First-principles data

HISS gives orthorhombic TaNb2P3 (Imm2) a computed band gap of 0.00 eV.
PBEsol predicts that monoclinic InAl4Sb5 (Cm) has a computed band gap of 1.02 eV.
r2SCAN predicts that orthorhombic MgAl3 (Fmmm) has a computed band gap of 0.00 eV.
BEEF-vdW gives cubic Li3Sn (Fm-3m) (at 3 GPa) a computed band gap of 0.00 eV.
HISS+SOC predicts that orthorhombic Pd2GeSb (Pmc21) (on the lattice of Rh2GeSb) has a computed band gap of 0.00 eV.
LDA gives cubic mercuric fluoride (Fm-3m) a computed band gap of 0.83 eV.
HSE06 gives monoclinic Rb2Ag2ThS4 (C2/m) (on the lattice of K2Ag2ThS4) a computed band gap of 2.34 eV.
HSE06 gives rhombohedral InGa5B2Sb8 (R3m) (-3% uniaxial strain along [11-20], other dimensions held) a computed band gap of 0.00 eV.
HSE06 predicts that Ga2TaNbO8 (P2) has a computed band gap of 4.90 eV.
HSE06 predicts that zinc-blende beryllium telluride has a computed band gap of 2.70 eV. Experimentally, it has a band gap of 2.8 eV.
HSE06 predicts that ZnTe (F-43m) (+1.6% uniaxial strain along [111]) has a computed band gap of 2.15 eV. In the lab, unstrained ZnTe (cubic, F-43m) shows a band gap of 2.26 eV (300 K).
HSE06 gives B33 NiTi (-0.5% biaxial strain in the (001) plane) a computed band gap of 0.00 eV. Experiment gives unstrained NiTi (phase not stated) a band gap of 0 eV (metallic, no gap).
HSE06 gives La3AuGa2 (P4/mmm) (-2.25% biaxial strain in the (001) plane) a computed band gap of 0.00 eV.
HISS gives trigonal SnPtS2Se2 (P-3m1) (-1% biaxial strain in the (0001) plane) a computed band gap of 1.17 eV.
PBEsol predicts that tetragonal aluminum antimonide (P42/mnm) (on the lattice of GaSb) has a computed band gap of 0.74 eV. Measurements on unstrained AlSb (sphalerite, F-43m) find a band gap of 1.6 eV (298 K).
HSE06 gives Hf4RhCd (P4/mmm) (on the lattice of Hf4RhIn) a computed band gap of 0.00 eV.
HSE06 gives monoclinic MgCdHgTe3 (Cm) a computed band gap of 1.49 eV.
WC gives hexagonal Rb2Zn2PAs (P-6m2) a computed band gap of 0.39 eV.
HSE06 predicts that tetragonal B2PSb (P-4m2) (+2.25% shear strain between [110] and [001]) has a computed band gap of 1.17 eV.
HSE06 gives trigonal La2C (P-3m1) (on the lattice of Y2C) a computed band gap of 0.00 eV.
HSE06 gives trigonal CaTlO6Br (P312) (on the lattice of CaTlO6I) a computed band gap of 2.17 eV.
HSE06 predicts that tetragonal Cs2AlCl5 (I4mm) has a computed band gap of 5.64 eV.
vdW-DF3-opt1 predicts that SnSe2 (R-3m) (at 6 GPa) has a computed band gap of 0.00 eV. Experimentally, SnSe2 (CdI2 type (C6), P-3m1) at ambient pressure has a band gap of 1.0 eV (indirect).
HSE06 gives Na2ZnSiS2Se2 (Fmm2) a computed band gap of 2.14 eV.